{"formula": "monoclinic hafnium oxide", "case": "Ti-for-Hf substitution paired with interstitial N, charge +2, spin 1/2, about C1 symmetry, nucleus: Ti with 7 O at 1.88 to 2.22 Å and 1 N at 2.59 Å, part of the defect, 2.59 Å from the atom with the most spin", "xc": "HSE", "remark": "transition-metal guests' couplings missed their lab check", "principal value of A(⁴⁷Ti) with the smallest magnitude [MHz]": -1.84, "intermediate-magnitude principal value of the ⁴⁷Ti hyperfine tensor [MHz]": -2.48, "largest-magnitude principal value of the ⁴⁷Ti hyperfine tensor [MHz]": -3.28, "core-polarization contribution to the ⁴⁷Ti isotropic hyperfine coupling [MHz]": 0.14}
{"formula": "rutile (titanium dioxide)", "case": "Al-for-Ti substitution paired with a Ga-for-Ti substitution, charge -1, spin 1/2, about C1 symmetry, nucleus: Ti with 6 O at 1.89 to 2.00 Å, 4.45 Å from the atom with the most spin", "xc": "HSE", "remark": "this charge is never the stable one", "principal value of A(⁴⁷Ti) with the smallest magnitude [MHz]": -0.36, "intermediate-magnitude principal value of the ⁴⁷Ti hyperfine tensor [MHz]": -0.38, "largest-magnitude principal value of the ⁴⁷Ti hyperfine tensor [MHz]": -0.85, "core-polarization contribution to the ⁴⁷Ti isotropic hyperfine coupling [MHz]": 0.01}